Calculated properties

formula; symmetry; case; method; result
BiZnCa2Sb; Cmc21, #36; Mössbauer hyperfine parameters of 121Sb; r2SCAN+rVV10; "Sb isomer shift relative to InSb 1.18 mm/s; Mössbauer quadrupole coupling of antimony -6.50 mm/s; V_zz(Sb) 14.8 ×10²¹ V/m²; EFG asymmetry (Sb) 0.77"
Ca4SbNTe; Cmcm, #63; Mössbauer hyperfine parameters of 121Sb; r2SCAN+rVV10; "Sb isomer shift relative to InSb 1.79 mm/s; Mössbauer quadrupole coupling of antimony 2.52 mm/s; V_zz(Sb) -5.74 ×10²¹ V/m²; EFG asymmetry (Sb) 0.20"
CrTi8Sb2; Immm, #71; Mössbauer hyperfine parameters of 121Sb; r2SCAN; "Sb isomer shift relative to InSb 2.80 mm/s; Mössbauer quadrupole coupling of antimony -1.98 mm/s; V_zz(Sb) 4.52 ×10²¹ V/m²; EFG asymmetry (Sb) 0.62"
L21 MnCo2Sb; -; Mössbauer hyperfine parameters of 121Sb; r2SCAN; "Sb isomer shift relative to InSb 3.89 mm/s; Mössbauer quadrupole coupling of antimony 0.00 mm/s"
double perovskite EuSr2SbO6; -; Mössbauer hyperfine parameters of 121Sb; r2SCAN; "Sb isomer shift relative to InSb 8.17 mm/s; Mössbauer quadrupole coupling of antimony 0.49 mm/s; V_zz(Sb) 1.13 ×10²¹ V/m²; EFG asymmetry (Sb) 0.98"
SnSbSe4; P2/m, #10; Mössbauer hyperfine parameters of 121Sb; r2SCAN+rVV10; "Sb isomer shift relative to InSb -3.72 mm/s; Mössbauer quadrupole coupling of antimony -0.70 mm/s; V_zz(Sb) 1.61 ×10²¹ V/m²; EFG asymmetry (Sb) 0.68"
Y4SnSbTe2; P2/m; 121Sb Mössbauer spectrum; r2SCAN+rVV10; "Sb isomer shift relative to InSb 1.64 mm/s; Mössbauer quadrupole coupling of antimony -0.84 mm/s; V_zz(Sb) 1.92 ×10²¹ V/m²; EFG asymmetry (Sb) 0.51"
Rh6SrGeSb3; P-6m2, #187; Mössbauer hyperfine parameters of 121Sb; r2SCAN; "Sb isomer shift relative to InSb 1.68 mm/s; Mössbauer quadrupole coupling of antimony -5.01 mm/s; V_zz(Sb) 11.4 ×10²¹ V/m²; EFG asymmetry (Sb) 0.74"
IrSbSe; P21/c; 121Sb Mössbauer spectrum; r2SCAN; "Sb isomer shift relative to InSb 0.59 mm/s; Mössbauer quadrupole coupling of antimony -16.52 mm/s; V_zz(Sb) 37.7 ×10²¹ V/m²; EFG asymmetry (Sb) 0.10"
Ni3Ag4Sb2O10; C2/m, #12; Mössbauer hyperfine parameters of 121Sb; r2SCAN; "Sb isomer shift relative to InSb 6.94 mm/s; Mössbauer quadrupole coupling of antimony -2.85 mm/s; V_zz(Sb) 6.50 ×10²¹ V/m²; EFG asymmetry (Sb) 0.14"
Cu3SbTe4; I-42m; 121Sb Mössbauer spectrum; r2SCAN+rVV10; "Sb isomer shift relative to InSb -2.55 mm/s; Mössbauer quadrupole coupling of antimony 0.14 mm/s; V_zz(Sb) -0.32 ×10²¹ V/m²; EFG asymmetry (Sb) 0.00"
Zr3C2Sb; P63/mmc, #194; Mössbauer hyperfine parameters of 121Sb; r2SCAN; "Sb isomer shift relative to InSb 0.11 mm/s; Mössbauer quadrupole coupling of antimony 10.07 mm/s; V_zz(Sb) -23.0 ×10²¹ V/m²; EFG asymmetry (Sb) 0.00"
Sc2K3SbTe6; C2/m, #12; Mössbauer hyperfine parameters of 121Sb; r2SCAN+rVV10; "Sb isomer shift relative to InSb -6.97 mm/s; Mössbauer quadrupole coupling of antimony 1.40 mm/s; V_zz(Sb) -3.20 ×10²¹ V/m²; EFG asymmetry (Sb) 0.02"
SnTlSbBr6; P42nm, #102; Mössbauer hyperfine parameters of 121Sb; r2SCAN+rVV10; "Sb isomer shift relative to InSb -9.34 mm/s; Mössbauer quadrupole coupling of antimony 1.91 mm/s; V_zz(Sb) -4.35 ×10²¹ V/m²; EFG asymmetry (Sb) 0.48"
Ti4CSb2; Pbam, #55; Mössbauer hyperfine parameters of 121Sb; r2SCAN; "Sb isomer shift relative to InSb 1.34 mm/s; Mössbauer quadrupole coupling of antimony 5.55 mm/s; V_zz(Sb) -12.7 ×10²¹ V/m²; EFG asymmetry (Sb) 0.35"
BiCaSbO6; P-31c, #163; Mössbauer hyperfine parameters of 121Sb; r2SCAN; "Sb isomer shift relative to InSb 7.90 mm/s; Mössbauer quadrupole coupling of antimony -1.78 mm/s; V_zz(Sb) 4.07 ×10²¹ V/m²; EFG asymmetry (Sb) 0.00"
Y6SbP3S2; C2/m, #12; Mössbauer hyperfine parameters of 121Sb; r2SCAN; "Sb isomer shift relative to InSb 1.49 mm/s; Mössbauer quadrupole coupling of antimony -0.82 mm/s; V_zz(Sb) 1.87 ×10²¹ V/m²; EFG asymmetry (Sb) 0.39"
Co2SbTe2; P63/mmc; 121Sb Mössbauer spectrum; r2SCAN+rVV10; "Sb isomer shift relative to InSb 0.80 mm/s; Mössbauer quadrupole coupling of antimony -7.15 mm/s; V_zz(Sb) 16.3 ×10²¹ V/m²; EFG asymmetry (Sb) 0.00"
Sr2Sb2O2Se3; C2/m, #12; Mössbauer hyperfine parameters of 121Sb; r2SCAN; "Sb isomer shift relative to InSb -5.38 mm/s; Mössbauer quadrupole coupling of antimony 9.78 mm/s; V_zz(Sb) -22.3 ×10²¹ V/m²; EFG asymmetry (Sb) 0.07"
Pt2La2SbP; P3m1, #156; Mössbauer hyperfine parameters of 121Sb; r2SCAN; "Sb isomer shift relative to InSb 2.26 mm/s; Mössbauer quadrupole coupling of antimony 2.78 mm/s; V_zz(Sb) -6.35 ×10²¹ V/m²; EFG asymmetry (Sb) 0.00"
Np2Sb; P63/mmc, #194; Mössbauer hyperfine parameters of 121Sb; r2SCAN; "Sb isomer shift relative to InSb 0.05 mm/s; Mössbauer quadrupole coupling of antimony 8.66 mm/s; V_zz(Sb) -19.7 ×10²¹ V/m²; EFG asymmetry (Sb) 0.00"
La2SbS; R-3m, #166; Mössbauer hyperfine parameters of 121Sb; r2SCAN+rVV10; "Sb isomer shift relative to InSb 1.15 mm/s; Mössbauer quadrupole coupling of antimony -0.79 mm/s; V_zz(Sb) 1.80 ×10²¹ V/m²; EFG asymmetry (Sb) 0.00"
Sn5Ni3Sb; P2/m, #10; Mössbauer hyperfine parameters of 121Sb; r2SCAN; "Sb isomer shift relative to InSb -0.73 mm/s; Mössbauer quadrupole coupling of antimony -5.98 mm/s; V_zz(Sb) 13.6 ×10²¹ V/m²; EFG asymmetry (Sb) 0.92"
HfLiCs2Sb2; Ibam, #72; Mössbauer hyperfine parameters of 121Sb; r2SCAN+rVV10; "Sb isomer shift relative to InSb 1.30 mm/s; Mössbauer quadrupole coupling of antimony -5.37 mm/s; V_zz(Sb) 12.2 ×10²¹ V/m²; EFG asymmetry (Sb) 0.26"